{"compound": "RbBF4", "space_group": "R3m", "method": "r²SCAN", "density [g/cm³]": 3.04}
{"compound": "Cr2CaB6", "space_group": "Immm", "method": "r²SCAN", "density [g/cm³]": 4.16, "energy above competing phases [meV/atom]": 9, "cohesive energy [eV/atom]": 5.57, "states at Fermi level [per eV per atom]": 0.34}